Simulation summary

Within r²SCAN, Al₂GaPd₃Zr₃ [Ama2] is found to have an enthalpy of formation of -0.81 eV per atom.
Ge₃Ru₄Ti [Pmmm] was studied in PBEsol+SOC (remark: doubtful: it includes the strain energy of another functional's geometry), where its enthalpy of formation equals -0.45 eV per atom.
Within MACE-MPA-0 (machine-learned potential), Pb2P3O10 [Cm] is found to have an enthalpy of formation of -2.07 eV per atom.
Within BLYP, AlNi₂ [I4/mcm] (remark: doubtful: it includes the strain energy of another functional's geometry) is found to have an enthalpy of formation of -0.24 eV per atom.
Within PET-OMAD-S (machine-learned potential), IrRhIn4 [P4/mmm] is found to have an enthalpy of formation of -0.20 eV per atom.
CoNb₅Zn₄ [P4/mmm] was studied in r²SCAN, where its enthalpy of formation equals -0.09 eV per atom.
AgAlF₆ [R3̄] was studied in PBEsol (remark: doubtful: a missing or small moment may come from starting with too little spin, or none), where its enthalpy of formation equals -2.13 eV per atom.
Br₄CuGa [I4̄] was studied in PET-MAD-S 1.6 (machine-learned potential), where its enthalpy of formation equals -0.91 eV per atom.
Within PBEsol, CdHg₂MgS₄ [Pmm2] is found to have an enthalpy of formation of -0.59 eV per atom.
CsS₃Si [P1̄] was studied in PBEsol, where its enthalpy of formation equals -0.93 eV per atom.
BGaO₄Sn [Pnma] was studied in MACE-MPA-0 (machine-learned potential), where its enthalpy of formation equals -2.08 eV per atom.
Co₅Pb [Cmmm] was studied in BEEF-vdW, where its enthalpy of formation equals 0.31 eV per atom.
PoSn [F4̄3m] was studied in SCAN+rVV10, where its enthalpy of formation equals 0.21 eV per atom.
Within SevenNet-0 (machine-learned potential), BaDyIO₆ [P312] is found to have an enthalpy of formation of -2.00 eV per atom.
Cu₂GeMnS₄ [I4̄2m] was studied in optB86b-vdW (remark: doubtful: it includes the strain energy of another functional's geometry), where its enthalpy of formation equals -0.47 eV per atom.
Pt5Al6 [Immm] was studied in TM, where its enthalpy of formation equals -0.86 eV per atom.